First-principles data

- ZnSiAsP (Cc): r²SCAN shifted to the HSE06 gap static refractive index n(0) 3.12, high-frequency relative permittivity 9.70, index of refraction n for 589 nm light 3.48, double refraction at long wavelengths 0.013, birefringence Δn at 589 nm 0.042, threshold energy for direct absorption of 1 per micrometer 2.78 eV
- Pd2Nb3Ta3 (C2/m): r2SCAN meta-GGA mean Bader basin volume V_Bader of Ta 17.1 Å³, mean Bader basin volume V_Bader of Nb 15.9 Å³, mean Bader basin volume V_Bader of Pd 19.5 Å³
- TlTmS2O8 (C2/m): r2SCAN meta-GGA S 3p orbital occupancy per atom 1.2, mean energy of the filled sulfur 3p states measured from the valence band edge -5.99 eV, O 2p orbital occupancy per atom 4.9, mean energy of the filled oxygen 2p states measured from the valence band edge -2.65 eV
- La2Zn5Ga3 (Ibam): r2SCAN meta-GGA imaginary part of the interband dielectric function at 3 eV 16, imaginary part of the interband dielectric function at 5 eV 8.1
- FeCoLaCaO6 (Pc): r²SCAN+U La quadrupolar coupling constant CQ (absolute value) 46.1 MHz, highest nuclear quadrupole resonance frequency of lanthanum 9.57 MHz, Co-site Vzz 12.0 ×10²¹ V/m², ηQ(Co) 0.05, Co quadrupolar coupling constant CQ (absolute value) 122 MHz, highest nuclear quadrupole resonance frequency of cobalt 26.1 MHz
- SnAu4Ca2Ge3 (P-4m2): r2SCAN meta-GGA mean imaginary part of the interband dielectric function from 800 to 2500 nm 30
- Mg2Ni5ZnB2 (P4/mbm): r2SCAN meta-GGA Ni 3d orbital occupancy per atom 8.9, centroid of the occupied Ni 3d PDOS (EF = 0) -2.45 eV, Zn 3d orbital occupancy per atom 9.9, centroid of the occupied Zn 3d PDOS (EF = 0) -7.45 eV, B 2p orbital occupancy per atom 2.9, centroid of the occupied B 2p PDOS (EF = 0) -4.66 eV
- ZnHf6N3 (P21/m): r2SCAN meta-GGA distance between the nearest hafnium and nitrogen atoms 2.16 Å, distance between the nearest zinc and hafnium atoms 2.67 Å
- Cu3CaLi4F12 (Im-3): HSE06 hybrid DFT computed minimum vertical gap between the valence and conduction bands 5.74 eV
- ZnEr2S4 (Pnma): r2SCAN meta-GGA ΔEf -1.99 eV per atom
- WTaB2 (Pmc21): r2SCAN meta-GGA bare intraband plasma frequency ħω_p 5.79 eV, lowest unscreened intraband plasma energy over electric-field directions 5.42 eV, plasmonic figure of merit −ε′/ε″ at 633 nm 0.20, solar absorptance at zero transmittance 37 %, luminous transmittance T_lum for a 10 nm thin film 28 %, width of the hyperbolic frequency range 0.00 eV
- In2AsP (P-4m2): r²SCAN+rVV10 effective mass of holes in the a–b plane 0.44 mₑ, hole effective mass along the c axis 0.45 mₑ